Simulation summary

cubic SrCa3O4 (space group Pm-3m, #221), +3% (001) biaxial strain | PET-OMat-S (machine-learned potential) | energy relative to the unstrained cell 15.84 meV/atom | mean in-plane stress, positive in tension 5.203 GPa
rhombohedral CsOsF6 (space group R-3m, #166) | r2SCAN+D3(BJ) | largest spin moment on one atom 1.669 μB
monoclinic Ba3SrHf2S8 (space group C2, #5) | HSE06 | energy of formation -2.0 eV per atom
rhombohedral Nb2Cr3Mo (space group R-3m, #166), -1% (0001) biaxial strain | r2SCAN+SOC | volume 15 Å³ per atom
SrPt2Zn3 (space group P6/mmm) | HSE06 | bulk modulus 96 GPa
monoclinic SrAgO2 (space group C2/m, #12) | SOGGA11-X | computed smallest direct gap 3.432 eV
orthorhombic TiPdAg2 (space group Pmmn, #59) | r2SCAN | density of states within about 0.2 eV of the Fermi level 0.651 states/eV per atom
LuZr3Al8 (space group P3m1) | PBEsol | lowest optical phonon at the zone centre (negative if imaginary) 109.9 cm⁻¹ | resistivity from phonons at 300 K (in the basal plane) 32.68 μΩ cm | resistivity from phonons at 300 K (along c) 36.31 μΩ cm | electron-phonon coupling constant λ 0.166 | electrons' mean free path at 300 K 8.553 nm
Hg4S2SeTe (space group I-42m) | mBJ | computed band gap 0.2 eV
hexagonal Sc2CS (space group P63/mmc, #194) | PBEsol (remark: doubtful) | resistivity at 300 K 64 μΩ cm
monoclinic SnGe5S2Te4 (space group Cm, #8), -2% strain applied along the [100] axis | PBEsol (remark: doubtful: a reported test of magnetic order or of stability may not show what is said of it) | energy relative to the unstrained cell -0.433 meV/atom
rhombohedral Ta4Nb (space group R-3m, #166) | HSE03 | computed band gap 0.0 eV